Computed values

Crystal, Symmetry, System, Functional, Magnetic moment [μB per atom], expt.
FeBr₂, -, two-dimensional structure, PBEsol, 1.33, -
FeZrBa₂O₆, "Fm3̄m, cubic", -, r2SCAN, 0.40, -
PdPt₂Fe₉, "P4/mmm, tetragonal", -, LDA, 2.02, -
Co₂Mn₂N, "P4/mmm, tetragonal", -2% biaxial strain in the (110) plane, PBEsol, 1.07, -
Mo3ReS4Se4, P3m1, at 4 GPa, r2SCAN, 0.01, -
SrRuO3, I4/mcm, -1.2% uniaxial strain along [110], LDA, 0.20, "unstrained SrRuO3 (perovskite): saturation moment per atom 0.32 μB (approximate, ground state)"
PdPtCo₂, "Pmmm, orthorhombic", -, PBE, 1.10, -
CoFe₂Mn, "P2/m, monoclinic", -2% biaxial strain in the (001) plane, PBE, 1.93, -
MnKP₃O₉, "P6̄c2, hexagonal", -, PBE+U, 0.00, -
Al₄Ga₄Mn₄Sc, "I4/mmm, tetragonal", -, PBE, 0.57, -
Fe₃Re₂C, "P4₁2₁2, tetragonal", -, PBE, 0.00, -
NbReTe₄, "P3m1, trigonal", at 1.5 GPa, RPBE, 0.13, -
Co3Fe, Pm-3m, -, SCAN, 2.04, -
MnZnS2, Cm, "+2% biaxial strain in the (010) plane, other dimensions held", r2SCAN, 0.00, -
Co₂W, "Fd3̄m, cubic", -, r2SCAN, 1.32, -
D03 GaFe₃, -, -, PBE, 1.53, -